tetragonal intermetallic MnNi2 (I4_1/amd, tetragonal) was studied in DFT (r2SCAN), where its bulk modulus K equals 174 GPa.